{"compound": "a-In-Ga-O (cation ratio In:Ga = 3:1)", "system": "H atom (neighbours In at 1.74 Å (which has 5 O), In at 2.09 Å (5 O); nearest O at 2.40 and 2.43 Å) at interstitial H (charge -1; as H on metal; nearest metals In at 1.7 Å, In at 2.1 Å, In at 2.9 Å, Ga at 3.0 Å and In at 3.6 Å)", "method": "DFT (r2SCAN)", "remark": "such values missed their lab check, which had only other elements; a learned potential made the glass; usually not the lowest form at this charge; includes a lasting rearrangement of the glass", "²H quadrupole coupling C_Q (eQV_zz/h) [MHz]": 0.072, "asymmetry parameter of the nuclear quadrupole interaction": 0.13}